## In2Ga2BAs5 (Cm), uniaxial strain ∥ [100]: +1%
OFR2 results
computed E_g (direct): 0.151 eV

## VCu7 (Fm-3m)
DFT-PBEsol results
DOS within ~0.2 eV of E_F: 0.644 states/eV per atom
spin polarization P close to the Fermi level: 25.34 %
G_VRH: 49.73 GPa
Young's modulus E in the Hill approximation: 135.1 GPa
single-crystal elastic constant C11: 189.6 GPa
single-crystal elastic constant C12: 144.2 GPa